First-principles data

When C6H6 on the Al-terminated (110) surface of Al3Ti is calculated with optB88-vdW//rev-vdW-DF2 (remark: the same calculation in rev-vdW-DF2 missed its lab check on binding energies), the Gibbs adsorption energy within the harmonic approximation at 200 °C and 10 Pa is 0.52 eV, the Gibbs adsorption energy within the harmonic approximation at 300 °C and 10 Pa is 0.73 eV and the Gibbs adsorption energy within the harmonic approximation at 400 °C and 10 Pa is 0.95 eV.
We ran RPBE//rev-vdW-DF2 on HN(CH3)2 adsorbed on Ru(10-11) (remark: the same calculation in rev-vdW-DF2 missed its lab check on binding energies) and found that its Gibbs adsorption energy within the harmonic approximation at 200 °C and 10 Pa is 0.68 eV, its Gibbs adsorption energy within the harmonic approximation at 300 °C and 10 Pa is 0.93 eV and its Gibbs adsorption energy within the harmonic approximation at 400 °C and 10 Pa is 1.17 eV.